The reaction O-H* + HfCp(OMe)3 → O-Hf(C5H5)(OMe)2* + MeOH (HfCp(OMe)3 = (cyclopentadienyl)trimethoxohafnium) at a full inhibitor layer of (dimethylamino)trimethylsilane (bound by SiMe3(NMe2) + H* → SiC3H9* + C2H7N; 2.8 per nm²) on amorphous SiO2 with 4.1 OH per nm² (1.45 nm² cell) was studied in r²SCAN+rVV10 (remark: one patch of a glass that a learned potential made; the slab has a lower form), where its reacting H-O distance at the transition state (shorter of two) equals 1.18 Å, its reacting H-O distance at the transition state (longer of two) equals 1.21 Å, its reacting Hf-O distance at the transition state (shorter of two) equals 2.16 Å and its reacting Hf-O distance at the transition state (longer of two) equals 2.39 Å.